DFT results

Q: What does r²SCAN+rVV10 give for SiMe2Cl2 adsorbed on α-cristobalite SiO2(101) with 4.9 single silanols per nm² (molecularly adsorbed at 0.61 per nm²)?
A: The net charge of the adsorbed species by Bader partitioning is 0.04 e and the adsorption-induced vacuum level shift is -0.02 eV.

Task: estimate the rev-vdW-DF2 result for Ir(PF3)4_ads on iridium (111) (remark: some starts fell apart, so it may be short-lived).
Answer: net charge of the adsorbed species by Bader analysis -0.31 e, Δφ on adsorption at 1.61 nm² per adsorbate 0.12 eV and largest harmonic frequency of the adsorbed species 869 cm⁻¹

Task: estimate the rev-vdW-DF2 result for Cu(hfac)2 adsorbed on Al-terminated θ-CuAl2(001) precovered with 1.6 CH3CH(CH2)CH3 per nm² (1.83 nm² cell, hfac: hexafluoroacetylacetonate) (remark: the surface itself rearranges; an adsorbed state may be short-lived; it may split as it lands; the layer has a lower arrangement that the search missed).
Answer: net charge of the adsorbed species by Bader analysis -5.09 e, ΔΦ_ads 0.50 eV and largest harmonic frequency of the adsorbed species 3098 cm⁻¹

Q: What does rev-vdW-DF2 give for SiH3SiHSiH3 adsorbed on silicon-terminated CoSi2(111) after deposition of 16.1 at./nm² of silicon (surface cell area 1.12 nm²)?
A: The net charge of the adsorbed species by Bader analysis is 0.11 e, the ΔΦ_ads is -0.28 eV and the largest harmonic frequency of the adsorbed species is 2157 cm⁻¹.

Q: What does rev-vdW-DF2 give for CH3(ads) on CO-precovered Rh(111) with a CO areal density of 9.9 × 10^14 cm⁻² (surface cell area 1.01 nm²)?
A: The net charge of the adsorbed species by Bader analysis is 0.00 e, the ΔΦ_ads is -0.22 eV and the largest harmonic frequency of the adsorbed species is 3143 cm⁻¹.

Q: What does rev-vdW-DF2 give for adsorbed H atom on Co(0001)?
A: The net charge of the adsorbed species by Bader analysis is -0.30 e, the Δφ on adsorption at 0.85 nm² per adsorbate is -0.01 eV and the largest harmonic frequency of the adsorbed species is 1123 cm⁻¹.

Task: estimate the rev-vdW-DF2 result for Al(dmap)(CH3) adsorbed on Ni(111) (dmap: 1-dimethylamino-2-propoxide).
Answer: net charge of the adsorbed species by Bader analysis 0.63 e, Δφ on adsorption at 0.85 nm² per adsorbate -1.88 eV and largest harmonic frequency of the adsorbed species 3061 cm⁻¹

Task: estimate the rev-vdW-DF2 result for CH3NCH2 adsorbed on silicon-terminated C54-TiSi2(111) after deposition of 8.8 at./nm² of silicon (surface cell area 1.36 nm²).
Answer: net charge of the adsorbed species by Bader analysis -1.35 e, ΔΦ_ads -0.63 eV and largest harmonic frequency of the adsorbed species 3031 cm⁻¹

Q: What does r²SCAN+rVV10 give for dicobalt hexacarbonyl tert-butylacetylene adsorbed on bare AlN(10-10) (molecularly adsorbed at 0.59 per nm²) (remark: at best metastable, as a reacted form is lower in r2SCAN+rVV10)?
A: The net charge of the adsorbed species by Bader partitioning is -1.30 e and the adsorption-induced vacuum level shift is -0.23 eV.

Task: estimate the rev-vdW-DF2 result for SiClN(CH3)2 adsorbed on Si-terminated PtSi(011) (axes b < a < c).
Answer: net charge of the adsorbed species by Bader analysis 0.04 e, Δφ on adsorption at 1.58 nm² per adsorbate -0.69 eV and largest harmonic frequency of the adsorbed species 3037 cm⁻¹

Task: estimate the r²SCAN+rVV10 result for NiCp2 adsorbed on bare Ge(100), with buckled dimers (p(2×2)) (molecularly adsorbed at 0.78 per nm²) (remark: partly dissociated, with a bond stretched by over 18%).
Answer: net charge of the adsorbed species by Bader partitioning -0.25 e, adsorption-induced vacuum level shift -0.60 eV and absolute Hirshfeld spin moment of the adsorbate 0.00 μ_B

Q: What does rev-vdW-DF2 give for CH3CNCH3 on (010)-oriented ScSi with a mixed Sc/Si terminating layer (crystal axes chosen so that c < a < b) (remark: the program warned about an electronic state)?
A: The net charge of the adsorbed species by Bader analysis is -0.71 e, the Δφ on adsorption at 1.16 nm² per adsorbate is -0.38 eV and the largest harmonic frequency of the adsorbed species is 3020 cm⁻¹.